Computed values

formula	space group	theory	share of the lattice thermal conductivity that is tunnelling between modes at 600 K by the Boltzmann equation in r2SCAN [%]	ratio of the best direction's lattice thermal conductivity to the worst's at 600 K by the Boltzmann equation in r2SCAN	lattice thermal conductivity in its worst direction at 600 K by the Boltzmann equation in r2SCAN [W/(m K)]	mean width of the phonons, as a share of their frequency, at 600 K by the Boltzmann equation in r2SCAN [%]	mean lattice thermal conductivity in r2SCAN at 600 K [W/(m K)]
MgO4Sc2	Fd-3m	Boltzmann equation in r2SCAN	8.11	1.00	10.25	2.67	10.25
Al4O8Si	C2/m	Boltzmann equation in r2SCAN	9.00	2.35	7.73	2.40	12.3
P8Sr5	C2/m	Boltzmann equation in r2SCAN	15.91	1.08	1.15	4.14	1.2